Simulation summary

formula; space group; system; functional; energy of substitution [eV]
rhombohedral Al1 As6 Ga5; R3; S(As) defect (site 3 of 4), site fraction 1/12; GGA-PBE; 0.27